Computed values

Calculations on the intermediate in the aqueous cleavage of the Si-O bond of Si(OSiH3)2(CH3)-OSiH3 (a cluster model of a low-k organosilicate) by water (helped by acetic acid) (3 further explicit waters, etchant at 1 mol/L, associative path; at this point: adduct) with B3LYP-D4/C-PCM yield a r(Si–O_leaving) of 1.731 Å.
With PBEsol on HSE06 geometries, we obtain for a nearest-neighbor B_{C}–Cl_{C} pair in 4H-SiC (4H polytype, charge +1, spin 1/2, on the hexagonal site of C and the quasi-cubic site of C, about Cs symmetry, nucleus: C with 4 Si at 1.88 to 1.89 Å, 4.36 Å from the atom with the most spin, mean of 2 alike) an isotropic ¹³C hyperfine coupling constant of 24.5 MHz, an axial component b of the carbon-13 hyperfine tensor (A∥ = a + 2b) of 1.27 MHz and a site spin magnetisation (Voronoi-cell integration) of 0.015 electrons.
With RPBE//rev-vdW-DF2, we obtain for the reaction Mo(CH2CHCH2)Cp(CO)2* → MoCp(CO)2* + CH2CHCH2* on Mo(110) precovered with 9.1 CO per nm² (slab cell with a surface area of 1.75 nm²) (remark: the barrier may be far too high, as the path may not begin at the reactant's lowest pose; any barrier to entering the layer is left out) a transition-state level on the energy profile, with the gas-phase reactant as zero of 2.31 eV.
Calculations on S on Si's site with added H near the interface of SiO2 on Si(001) (model 3) (3.7 Å into the Si from interface 1) with TASK (remark: one site in one model; the same calculation in HSE06 missed its lab check) yield an E(+1/0) − EV, with EV of Si of 1.00 eV.